Computed values

formula; space group; case; method; remark; result
Heusler LiAg2In; Fm-3m; holes; HSE06 + SOC; -; "S (600 K, doping 1e+18 cm⁻³) 1 μV/K; S (600 K, doping 1e+19 cm⁻³) 1 μV/K; S (600 K, doping 1e+20 cm⁻³) 1 μV/K; S (600 K, doping 1e+21 cm⁻³) 0 μV/K"
TlH₅P₂O₈; No. 15; hole-type charge carriers; HSE06 + SOC; -; "S (600 K, doping 1e+18 cm⁻³) 747 μV/K; S (600 K, doping 1e+19 cm⁻³) 549 μV/K; S (600 K, doping 1e+20 cm⁻³) 353 μV/K; S (600 K, doping 1e+21 cm⁻³) 171 μV/K"
Sr₅Ta₄O₁₅; No. 165; electron transport; HSE06 + SOC; -; "S (600 K, doping 1e+18 cm⁻³) -641 μV/K; S (600 K, doping 1e+19 cm⁻³) -443 μV/K; S (600 K, doping 1e+20 cm⁻³) -254 μV/K; S (600 K, doping 1e+21 cm⁻³) -130 μV/K"
NiHf₂S₄; No. 8; hole-type charge carriers; HSE06 + SOC; -; "S (600 K, doping 1e+18 cm⁻³) 600 μV/K; S (600 K, doping 1e+19 cm⁻³) 404 μV/K; S (600 K, doping 1e+20 cm⁻³) 223 μV/K; S (600 K, doping 1e+21 cm⁻³) 97 μV/K"
Ta₃AlC₂; No. 194; hole-type charge carriers; r²SCAN + SOC; The undoped crystal's own electrons and holes change the coefficient by 10 μV/K or more up to 10²⁰ per cm³ at 300 K, up to 10²¹ at 600 K and up to 10²¹ at 900 K, and the second set's often at heavier doping and lower temperature too. Those values, of which some even have their sign reversed, hang on the overlap, and on giving electrons and holes the same relaxation time. r2SCAN can close a real gap. HSE06 gives these bands no gap; S (600 K, doping 1e+20 cm⁻³) 2 μV/K
Ba₃Ta₂S₈; No. 10; electron transport; HSE06 + SOC; -; S (600 K, doping 1e+21 cm⁻³) -18 μV/K
Rb₂LaNb₂O₇Cl; No. 123; hole-type charge carriers; HSE06 + SOC; -; "S (600 K, doping 1e+18 cm⁻³) 771 μV/K; S (600 K, doping 1e+19 cm⁻³) 572 μV/K; S (600 K, doping 1e+20 cm⁻³) 374 μV/K; S (600 K, doping 1e+21 cm⁻³) 173 μV/K"
ordered Bi₂Te₁.₅S₁.₅; No. 160; hole-type charge carriers; r²SCAN + SOC; The undoped crystal's own electrons and holes change the coefficient by 10 μV/K or more up to 10¹⁹ per cm³ at 300 K, up to 10²⁰ at 600 K and up to 10²⁰ at 900 K, and the second set's often at heavier doping and lower temperature too. Those values, of which some even have their sign reversed, hang on the gap, and on giving electrons and holes the same relaxation time. r2SCAN usually makes a gap too narrow. HSE06 gives these bands a gap of 0.03 eV; "S (600 K, doping 1e+18 cm⁻³) 13 μV/K; S (600 K, doping 1e+19 cm⁻³) 35 μV/K"
19H-silicon carbide; -; hole-type charge carriers; r²SCAN + SOC; -; "S (600 K, doping 1e+18 cm⁻³) 702 μV/K; S (600 K, doping 1e+19 cm⁻³) 504 μV/K; S (600 K, doping 1e+20 cm⁻³) 307 μV/K; S (600 K, doping 1e+21 cm⁻³) 125 μV/K"
6H-cadmium iodide; No. 156; electron transport; r²SCAN + SOC; -; "S (600 K, doping 1e+18 cm⁻³) -612 μV/K; S (600 K, doping 1e+19 cm⁻³) -414 μV/K; S (600 K, doping 1e+20 cm⁻³) -223 μV/K; S (600 K, doping 1e+21 cm⁻³) -81 μV/K"
Ba₂YScS₅; No. 36; electron transport; r²SCAN + SOC; -; S (600 K, doping 1e+21 cm⁻³) -55 μV/K
Ge3As2Te6; R3m; holes; HSE06 + SOC; -; S (600 K, doping 1e+21 cm⁻³) 25 μV/K
CsCl-type CsBr; Pm-3m; electrons; HSE06 + SOC; -; "S (600 K, doping 1e+18 cm⁻³) -443 μV/K; S (600 K, doping 1e+19 cm⁻³) -253 μV/K; S (600 K, doping 1e+20 cm⁻³) -121 μV/K"
orthorhombic LuAP; -; hole-type charge carriers; HSE06 + SOC; -; "S (600 K, doping 1e+18 cm⁻³) 739 μV/K; S (600 K, doping 1e+19 cm⁻³) 541 μV/K; S (600 K, doping 1e+20 cm⁻³) 347 μV/K; S (600 K, doping 1e+21 cm⁻³) 175 μV/K"
BiRe₂O₆; No. 15; electron transport; HSE06 + SOC; -; S (600 K, doping 1e+21 cm⁻³) -6 μV/K
Ca₆SnO₈; No. 225; hole-type charge carriers; HSE06 + SOC; -; "S (600 K, doping 1e+18 cm⁻³) 856 μV/K; S (600 K, doping 1e+19 cm⁻³) 658 μV/K; S (600 K, doping 1e+20 cm⁻³) 460 μV/K; S (600 K, doping 1e+21 cm⁻³) 263 μV/K"
silver copper sulfide; No. 62; hole-type charge carriers; r²SCAN + SOC; The undoped crystal's own electrons and holes change the coefficient by 10 μV/K or more up to 10¹⁸ per cm³ at 600 K and up to 10¹⁹ at 900 K, and the second set's often at heavier doping and lower temperature too. Those values, of which some even have their sign reversed, hang on the gap, and on giving electrons and holes the same relaxation time. r2SCAN usually makes a gap too narrow; S (600 K, doping 1e+18 cm⁻³) 561 μV/K
CaS2O7; P-1; electrons; r²SCAN + SOC; -; S (600 K, doping 1e+21 cm⁻³) -35 μV/K
ordered In₀.₅Ga₀.₅F₃; No. 148; hole-type charge carriers; HSE06 + SOC; The holes are so heavy that they may hop rather than move in bands, which the calculation assumes; "S (600 K, doping 1e+18 cm⁻³) 872 μV/K; S (600 K, doping 1e+19 cm⁻³) 674 μV/K; S (600 K, doping 1e+20 cm⁻³) 476 μV/K; S (600 K, doping 1e+21 cm⁻³) 279 μV/K"
La₂Pd₂O₅; No. 84; hole-type charge carriers; HSE06 + SOC; The holes are so heavy that they may hop rather than move in bands, which the calculation assumes; "S (600 K, doping 1e+18 cm⁻³) 781 μV/K; S (600 K, doping 1e+19 cm⁻³) 583 μV/K; S (600 K, doping 1e+20 cm⁻³) 384 μV/K; S (600 K, doping 1e+21 cm⁻³) 188 μV/K"
Ir₄Si₅; No. 11; electron transport; r²SCAN + SOC; The undoped crystal's own electrons and holes change the coefficient by 10 μV/K or more up to 10²¹ per cm³ at 300 K, up to 10²¹ at 600 K and up to 10²¹ at 900 K, and the second set's often at heavier doping and lower temperature too. Those values hang on the overlap, and on giving electrons and holes the same relaxation time. HSE06 gives these bands no gap; "S (600 K, doping 1e+18 cm⁻³) -2 μV/K; S (600 K, doping 1e+19 cm⁻³) -2 μV/K; S (600 K, doping 1e+20 cm⁻³) -2 μV/K"
Tl2PtCl6; Fm-3m; holes; HSE06 + SOC; -; "S (600 K, doping 1e+18 cm⁻³) 802 μV/K; S (600 K, doping 1e+19 cm⁻³) 604 μV/K; S (600 K, doping 1e+20 cm⁻³) 405 μV/K; S (600 K, doping 1e+21 cm⁻³) 207 μV/K"
trigonal barium disilicide; No. 164; hole-type charge carriers; HSE06 + SOC; -; "S (600 K, doping 1e+18 cm⁻³) -4 μV/K; S (600 K, doping 1e+19 cm⁻³) -4 μV/K; S (600 K, doping 1e+20 cm⁻³) -3 μV/K; S (600 K, doping 1e+21 cm⁻³) 0 μV/K"
NaZn(SO₄)F; No. 15; hole-type charge carriers; HSE06 + SOC; -; "S (600 K, doping 1e+18 cm⁻³) 788 μV/K; S (600 K, doping 1e+19 cm⁻³) 589 μV/K; S (600 K, doping 1e+20 cm⁻³) 392 μV/K; S (600 K, doping 1e+21 cm⁻³) 202 μV/K"